CsCrO2 [#122] by r2SCAN+U → formation energy -1.84 eV atom⁻¹